PBE0-D3(BJ)//ωB97X-D3(BJ) gives the unimolecular decomposition of InCl₃(AsH₃)(g) to InCl₂(AsH₃)(g) and Cl(g) (remark: not checked against measurements) a bond dissociation energy at 0 K of 3.82 eV. PBE0-D3(BJ)//ωB97X-D3(BJ) predicts that the gas-phase dissociation SiMeBr3 → SiBr3 + CH3 (remark: not checked against measurements) has a bond dissociation energy at 0 K of 3.69 eV. CCSD(T)//ωB97X-D3(BJ) predicts that the gas-phase dissociation AlCl(NHMe) → Al(NHMe) + Cl (remark: not checked against measurements) has a bond dissociation energy at 0 K of 3.31 eV. CCSD(T)//ωB97X-D3(BJ) predicts that gas-phase FeO(OH)₂ fragmentation yielding FeO(OH) and OH (remark: not checked against measurements; some of this molecule's thresholds have a large triples correction; a ground state's spin is unsure) has a bond dissociation energy at 0 K of 2.95 eV.